Simulation summary

| Compound | Symmetry | Method | Result |
|---|---|---|---|
| Zr$_3$Ni$_4$As$_4$ | I$\bar{4}$2m, no. 121 | r2SCAN | average QTAIM atomic volume of Zr 13.6 Å3; average QTAIM atomic volume of Ni 14.5 Å3; average QTAIM atomic volume of As 23.2 Å3 |
| La$_4$Te$_2$S$_3$ | Cmce, no. 64 | r2SCAN+rVV10 | d$_{NN}$(La–S) 2.83 angstrom; d$_{NN}$(La–Te) 3.30 angstrom |
| Ba3In5 | Cmcm | r2SCAN | modulus of rigidity (G) 21.6 GPa; tensile modulus 52.9 GPa; ν 0.22; ρ$_{calc}$ 5.88 g/cm^3; K 31.9 GPa; universal elastic anisotropy (A$_U$) 0.21 |
| LaBi$_2$Cu$_2$O$_4$Se$_2$ | I4/mmm, no. 139 | r2SCAN+rVV10 | real part of the dielectric function at 633 nm 7.9; imaginary relative permittivity (2nk) at 633 nm 2.1 |
| Ca$_3$Zr$_2$TaN$_6$ | C2/m, no. 12 | r2SCAN | interband contribution to ε$_2$ at 3 eV 7.2; interband contribution to ε$_2$ at 5 eV 3.5 |
| Rb$_2$Hg$_2$SnI$_4$ | I4/mmm, no. 139 | r2SCAN+rVV10 | average QTAIM atomic volume of Rb 30.6 Å3; average QTAIM atomic volume of Hg 33.7 Å3; average QTAIM atomic volume of Sn 23.8 Å3; average QTAIM atomic volume of I 49.1 Å3 |
| La$_2$Bi | I4/mmm, no. 139 | r2SCAN | Weiss constant θ 195 K |
| CuU$_3$O$_{10}$ | P$\bar{1}$, no. 2 | r2SCAN+U | theoretical lowest direct bandgap 1.65 eV; theoretical fundamental gap including spin–orbit effects 1.42 eV |